Simulation summary

| formula | symmetry | case | functional | remark | result | measured |
|---|---|---|---|---|---|---|
| BaGeO3 | P21/c | - | r²SCAN | - | volume per atom 17.7 Å^3/atom | - |
| GeWO4 | Cc, No. 9 | - | r²SCAN | - | mass per unit volume 6.77 g cm⁻³; formation energy with respect to competing phases 65 meV per atom; cohesive energy per atom 5.81 eV atom⁻¹ | - |
| Nb3AuY12O28(011) slab | P2, No. 3 | - | r²SCAN | may be polar | surface energy 1.21 J m-2 | - |
| chalcopyrite silver thioaluminate | I-42d, No. 122 | - | QSGW | - | minimum vertical gap Eg,dir in qsGW 4.15 eV | band gap 3.13 eV (chalcopyrite) |
| MoTa6N7 | P3_1, No. 144 | - | r²SCAN | - | formation enthalpy -1.21 eV atom⁻¹ | - |
| Cd5MgCs4Te2S6(001) slab | P2_1, No. 4 | - | r2SCAN+rVV10 | - | valence band maximum below the vacuum level 3.11 eV | - |
| Nb2Ta7NaC9 | P1, No. 1 | - | r²SCAN | - | magnetic moment per atom 0.00 μ_B/atom | - |
| Mg2CdS3 | Cmc21 | carriers: holes | HSE06 with spin-orbit coupling where it matters, at 300 K | - | valence-band DOS effective mass md* from HSE06 1.93 m₀ | - |
| Co2MnTa | Fm-3m, No. 225 | - | r²SCAN | - | rms group velocity of electrons at the Fermi energy 4.11 10⁵ m/s; unscreened plasma frequency along a 4.14 eV; plasma frequency ωp along b 4.14 eV; Drude plasma frequency for E ∥ c 4.14 eV | - |
| Ca3Ga2As2Te2 | R-3m | - | r2SCAN+rVV10 | - | magnetic moment per atom 0.00 μ_B/atom | - |
| Al7Ag16TlB8Se32 | P-4, No. 81 | - | HSEsol | - | calculated energy band gap 1.95 eV | - |
| Zr16Mg7Sc8Ba2C19 | P3m1, No. 156 | - | r²SCAN | - | formation enthalpy -0.71 eV atom⁻¹ | - |
| cadmium tetrabromoaluminate | Pc, No. 7 | - | HSE06 | - | calculated direct gap Eg^dir 4.41 eV | - |
| Mg5CaO6 | C2/m, No. 12 | - | HSE06 | - | magnetic moment per atom 0.00 μ_B/atom | - |
| GeSiB5(100) slab | C2, No. 5 | - | r²SCAN | - | surface energy 2.28 J m-2 | - |
| orthorhombic lanthanum orthotantalate | - | - | HSE06 | - | magnetic moment per atom 0.00 μ_B/atom | - |
| Ni3CoSb4 | Pmma, No. 51 | - | r²SCAN | - | site magnetic moment (max.) 0.71 μ_B; net magnetization 0.00 T; Fermi-level spin polarization magnitude 0.00 %; energy of the lowest non-ferromagnetic order relative to the ferromagnetic state -6 meV per magnetic atom | - |
| Co2AsP3 | P21 | - | HSE06 | - | calculated energy band gap 0.76 eV | - |
| AlScN2 | R-3m, No. 166 | - | the study of doping limits (r2SCAN, against HSE06's band edges) | - | p-type doping limit above the VBM 0.07 eV; n-type pinning energy below the CBM -0.91 eV; higher of the two doping limits, each measured into the gap from its band edge 0.07 eV | - |
| Ir2Ru6V | Cmcm, No. 63 | - | r²SCAN | - | mean energy for a set of vacant lattice sites 2.61 eV | - |
| Co2Ti2GeTe | I-42d, No. 122 | - | r²SCAN | - | magnetic moment per atom 0.00 μ_B/atom | - |
| ZrThO4(110) slab | Fd-3m, No. 227 | - | r²SCAN | - | surface energy 1.09 J m-2 | - |
| Al14Na3Ge2 | I4/mmm, No. 139 | - | r2SCAN+rVV10 | - | Wulff-shape surface energy Σγ_hkl A_hkl/ΣA_hkl 0.54 J m-2; surface area fraction of the dominant form on the equilibrium crystal shape 59 %; flatness of the Wulff construction 2.93; elongation of the equilibrium crystal habit 1; sphericity of the equilibrium crystal shape 0.76; E_form (5 nm NP) 0.065 eV atom⁻¹ | - |
| MgBe4TeSe4 | P21 | - | r2SCAN+rVV10 | - | bulk elastic modulus 69 GPa | - |
| PbGaTlHf4N2 | Pmn2_1, No. 31 | - | r²SCAN | - | magnetic moment per atom 0.00 μ_B/atom | - |
| thallium(I) metavanadate | Pbcm, No. 57 | - | r2SCAN+U | - | calculated direct gap Eg^dir 3.17 eV | - |
| SnZn31Te32(110) slab | P-43m, No. 215 | - | r2SCAN+rVV10 | - | surface energy 0.38 J m-2 | - |
| actinium phosphide(100) slab | Fm-3m, No. 225 | - | r²SCAN | - | valence band maximum below the vacuum level 3.68 eV | - |
| La2MgSiO6 | R-3 | - | r2SCAN+U, scaled to measurement | - | Mn²⁺ emission energy (r2SCAN+U) 1.62 eV | - |
| W4Na15O20 | P-1, No. 2 | - | r2SCAN+U | - | formation enthalpy -2.10 eV atom⁻¹ | - |
| SnSr3NaSe3 | I-43m, No. 217 | - | r²SCAN | - | magnetic moment per atom 0.00 μ_B/atom | - |
| NaCaZrTaO6 | P21 | pair: Ta Zr | a learned potential | - | lowest two-atom swap energy from a machine-learned potential (MLIP-relaxed cells, no DFT relaxation) 0.34 eV; machine-learned potential energy difference, lowest competing ordering minus the given structure, in cells relaxed by that potential and not by DFT (smallest cells, or any size if clearly below that structure) 9 meV per atom | - |